| Formula | Space group | Theory | Imaginary part of the interband dielectric function at 3 eV | Imaginary part of the interband dielectric function at 5 eV |
|---|---|---|---|---|
| ZrTa₂Nb₆ | C2/m, #12 | r2SCAN meta-GGA | 18 | 20 |